Computed values

According to r2SCAN+rVV10, HfZn2Ga [P4/mmm] has a ΔHf of -0.4 eV atom⁻¹. At the PBEsol level, orthorhombic SnNbTi2 [Cmcm] shows a ΔHf of -0.4 eV atom⁻¹. At the r2SCAN level, monoclinic V5ScGe5 [C2/m] shows a ΔHf of -0.5 eV atom⁻¹. According to r2SCAN, rhombohedral Zr8O3N4 [R-3m] has a ΔHf of -2.1 eV atom⁻¹.